DFT results

orthorhombic Pd-Cu-Ga compound Pd5CuGa6(010) in Cmmm, slab thickness = 19.5 Å
functional: DFT-PBEsol
electronic DOS in a window of about ±0.2 eV centered on the Fermi energy: 0.318 states/eV per atom

tetragonal barium yttrium oxide Ba3Y2O6 in I4/mmm
functional: DFT-PBEsol
cell volume per atom: 18.3 Å³ per atom

AuBS2 in P21
functional: DFT-r2SCAN
average nearest-neighbor distance around Au (CN = 5): 2.465 Å

MgCd4S5 in I-4m2, (100) surface, 8.2 Å film
functional: N12-SX
conduction band minimum below the vacuum level: 3.55 eV

tetragonal Y-Sc-Ag compound YScAg4(101) in P4/mmm, slab thickness = 10.0 Å
functional: optB86b-vdW
remark: doubtful: it includes the strain energy of another functional's geometry
surface energy per unit area: 1.57 J/m^2

Mg15Co in P-6m2, Zn substituting for Mg (site 5 of 5), 1 in 45
functional: r²SCAN+rVV10
remark: doubtful
electronic DOS in a window of about ±0.4 eV centered on the Fermi energy: 0.347 states/eV per atom
total magnetization of the cell: 5.422 μB

MgY3Ir2RhZn2 in Amm2
functional: r²SCAN+SOC
remark: doubtful: it includes the strain energy of another functional's geometry
E_f: -0.72 eV/atom

cubic perovskite Rh3ScB
functional: DFT-HSE06
electronic DOS in a window of about ±0.4 eV centered on the Fermi energy: 0.413 states/eV per atom

monoclinic calcium ruthenium silver oxide Ca2RuAg3O6 in C2/m
functional: DFT-r2SCAN
remark: not the ground state
length of lattice vector a: 5.741 Å
lattice parameter b: 9.998 Å
lattice parameter c: 6.537 Å

tetragonal Sn4PtNiFe2Nb4 in I-4
functional: DFT-r2SCAN
polycrystalline transverse sound velocity: 2.875 km/s
Debye characteristic temperature from elastic data: 363.1 K

monoclinic Pd-Ni compound PdNi3(010) in C2/m, slab thickness = 7.7 Å
functional: DFT-PBEsol
work function Φ: 4.67 eV

Au3Sn2Sb in C2/c, (110) surface, 13.1 Å film
functional: DFT-HSE06
remark: doubtful
electronic DOS in a window of about ±0.2 eV centered on the Fermi energy: 0.376 states/eV per atom

Hf2Se3Te in P3m1, neutral Hf vacancy (site 3 of 4), 36-atom cell, from the pure elements
functional: MACE-MPA-0 (machine-learned potential)
remark: doubtful: it includes the strain energy of another functional's geometry
formation energy: 4.57 eV

tetragonal Ta-Ru-Al compound Ta3Ru4Al(110) in P4/mmm, slab thickness = 8.6 Å
functional: DFT-r2SCAN
electronic DOS in a window of about ±0.2 eV centered on the Fermi energy: 0.545 states/eV per atom

HfPt3Se6Te2 in P3m1
functional: r²SCAN+rVV10
electronic DOS in a window of about ±0.4 eV centered on the Fermi energy: 0.251 states/eV per atom

tetragonal Ti-Ir-Ga compound TiIr2Ga(100) in I4/mmm, slab thickness = 6.1 Å
functional: DFT-r2SCAN
surface energy per unit area: 2.63 J/m^2

monoclinic CdCu2SiS2Te2 in C2, Te-site Cl (ClTe), 1/8 substitution
functional: PET-OMAD-S+D3(BJ) (machine-learned potential)
substitutional energy: -0.19 eV

AgSn5 in Cmmm, (010) surface, 7.3 Å film
functional: WC
remark: doubtful
electronic DOS in a window of about ±0.2 eV centered on the Fermi energy: 0.647 states/eV per atom

rhombohedral vanadium silver sulfide V3AgS6(11-20) in R-3, slab thickness = 8.2 Å
functional: DFT-HSE06
ionization potential: 5.90 eV

NiPS in Pca21
functional: MACE-MPA-0 (machine-learned potential)
lowest optical phonon frequency at Γ (imaginary shown as negative): 145.0 cm-1

ScTiAs2 in C2/m
functional: BEEF-vdW
electronic DOS in a window of about ±0.4 eV centered on the Fermi energy: 0.525 states/eV per atom

monoclinic Hf3WSc2YN8 in C2/m
functional: MACE-MPA-0 (machine-learned potential)
incompressibility: 205 GPa

β-TiAl2O5 in Cmcm, Al-site Fe (FeAl), 1/12 substitution
functional: DFT-HSE06
calculated largest spacing between adjacent energy levels near the Fermi level: 4.021 eV
calculated electronic gap between occupied and empty levels: 4.021 eV
total magnetization of the cell: 5 μB
largest on-site spin moment: 4.081 μB

orthorhombic Y-Pt-Zn-Ga compound Y2Pt3ZnGa4 in C222, Pt-site Ni (NiPt) (4-fold site), 1/9 substitution
functional: MS-PBEl
remark: doubtful: it includes the strain energy of another functional's geometry
substitutional energy: 1.14 eV